First-principles data

B2NP (space group R3m), +0.75% biaxial strain in the (0001) plane; DFT-r2SCAN; out-of-plane strain normal to (0001): -0.170 %
hexagonal LaSiZn (space group P-6m2), ε_biax = +1% in the (0001) plane; DFT-r2SCAN; out-of-plane strain normal to (0001): -0.639 %
Ga3P2As (space group P3m1), -1.5% biaxial strain in the (0001) plane; DFT-r2SCAN; out-of-plane strain normal to (0001): 0.686 %
trigonal I2Sr2Te (space group P-3m1), ε_biax = +1% in the (0001) plane; HSE06+D3; out-of-plane strain normal to (0001): -0.935 %
trigonal ordered ZrS1.5Te0.5 (space group P3m1), ε_biax = -0.5% in the (0001) plane; r2SCAN+rVV10; out-of-plane strain normal to (0001): 0.241 %
trigonal AlGaSTe (space group P3m1), ε_biax = -2.4% in the (0001) plane; r2SCAN+D3(BJ); out-of-plane strain normal to (0001): 1.716 %
trigonal CdMgO3Zn (space group P3m1), ε_biax = -0.5% in the (0001) plane; DFT-r2SCAN; out-of-plane strain normal to (0001): 0.386 %
trigonal AlCNSi (space group P3m1), ε_biax = +2.4% in the (0001) plane; DFT-r2SCAN; out-of-plane strain normal to (0001): -0.857 %
trigonal As2CaZn2 (space group P-3m1), ε_biax = -2% in the (0001) plane; DFT-PBEsol; out-of-plane strain normal to (0001): 1.148 %
rhombohedral ordered Ga0.5Al0.5P (space group R3m), ε_biax = +0.75% in the (0001) plane; DFT-r2SCAN; out-of-plane strain normal to (0001): -0.346 %
SnGe (space group R-3m), +2% biaxial strain in the (0001) plane; DFT-r2SCAN; out-of-plane strain normal to (0001): -1.019 %
2H delafossite silver aluminate, ε_biax = -1% in the (0001) plane; DFT-r2SCAN; out-of-plane strain normal to (0001): 0.265 %
hexagonal GePd2, ε_biax = +2% in the (0001) plane; DFT-r2SCAN; out-of-plane strain normal to (0001): -3.462 %
HfZrS2Te2 (space group P-3m1), +0.5% biaxial strain in the (0001) plane; r2SCAN+rVV10; out-of-plane strain normal to (0001): -0.241 %
rhombohedral CaSeTe3Zn3 (space group R3m), ε_biax = -0.8% in the (0001) plane; DFT-r2SCAN; out-of-plane strain normal to (0001): 0.529 %
Zn2SSe (space group P3m1), +0.5% biaxial strain in the (0001) plane; DFT-r2SCAN; out-of-plane strain normal to (0001): -0.270 %